We ran r2SCAN on VZrS4 [I-4] and found that its mean atomic volume is 27.0 Å3/atom.
When Pt5Cu2Al7 [Cmmm] (-1.6% biaxial strain in the (001) plane) is calculated with r2SCAN, the distance from Cu to its farthest first-shell neighbor is 2.851 Å and the relative change in the (001) interplanar spacing is 2.212 %.
When Al$_3$Cu$_3$Rh [R3m] is calculated with PET-OMat-S (machine-learned potential) (remark: without LO-TO splitting), the highest optical phonon frequency at Γ is 325 cm⁻¹.
When C$_{14}$N$_2$H$_6$SeS [P1] (at 3 GPa) is calculated with r2SCAN+D3(BJ), the mean atomic volume is 9.7 Å3/atom.
We ran r2SCAN on Cu$_2$Rh$_3$Lu$_3$Mg [Amm2] and found that its mean atomic volume is 17.9 Å3/atom.
When Co$_2$Ni$_3$Ru [P3m1] is calculated with PBEsol+DMFT, the largest long-lived d-shell local moment in the paramagnetic state is 0.864 μB, the highest instantaneous on-site magnetic moment of the d electrons is 1.650 μB and the quasiparticle mass renormalization is 2.080.
When Al$_2$NaS$_3$I [Cm] is calculated with HSE06 (remark: doubtful), the hole eff. mass (directional harmonic avg.) is 0.725 m₀.
When Pb3Hg2S4Te [R3m] (at 6 GPa) is calculated with r2SCAN, the cell length a is 4.077 Å, the lattice parameter c is 49.39 Å, the D$_{calc}$ is 8.959 g/cm3, the mean nearest-neighbor separation is 2.841 Å, the shortest Hg–neighbor distance in the first coordination shell is 2.752 Å and the distance from Hg to its farthest first-shell neighbor is 2.946 Å.
We ran HSE06 on Ag$_2$BaSiO$_3$Se [Cmm2] (-1% biaxial strain in the (100) plane) and found that its mean atomic volume is 18.1 Å3/atom.
When HgKBr$_3$ [Pm$\bar{3}$m] is calculated with LDA, the bulk elastic modulus is 34 GPa.
When Ba2ZrTaO6 [Fm-3m] is calculated with AM05, the mean atomic volume is 14.1 Å3/atom.
When GaMo$_3$Nb$_3$Ge [R3] (on the lattice of Nb3Mo3SnGe) is calculated with HISS, the mean density of states in a window of roughly ±0.2 eV centred on E$_F$ is 0.261 states/eV per atom.
When MnPd8 [I4/mmm] (spins alternating (001) planes) is calculated with HSE06 (remark: doubtful), the energy referenced to the solution from a ferromagnetic initial guess is 210.4 meV per Mn atom.
When UNBr [P4/nmm] is calculated with HSE06+D3(BJ), the magnetic moment is 0.67 Bohr magnetons per atom.
When ScZr8 [P6/mmm] is calculated with r2SCAN+SOC, the E$_{form}$ is -0.04 eV/atom.
We ran HSE06 on Fe2CoPt3 [P2/m] and found that its mean density of states in a window of roughly ±0.2 eV centred on E$_F$ is 0.390 states/eV per atom, its spin polarisation near the Fermi level is -47.08 % and its largest local magnetic moment (spin contribution) is 3.567 μB.